DFT results

At the HSE06+rVV10 on r2SCAN+rVV10 geometries level, one Na adatom on free-standing monolayer 1H-MoS2 with two S vacancies, one per face at the closest possible separation, under 4% biaxial tensile strain (remark: the same calculation in r2SCAN+rVV10 missed its lab check) shows a depth of the deepest binding site below the free-atom energy (positive if bound) of 2.91 eV and a relative energy of the deepest site (zero: adatom on pristine sheet) of -0.73 eV.
According to RPBE//rev-vdW-DF2, the conversion of adsorbed HCOOH to adsorbed CHOH plus adsorbed oxygen on Ru(0001) covered beforehand by 1.3 DMPD per nm² (1.59 nm² cell, dmpd: 2,4-dimethylpentadienyl) (remark: the clean surface's cell may differ in width) has a transition-state destabilization relative to the clean surface, both energies referenced to the gas (positive = less stable) of 0.07 eV.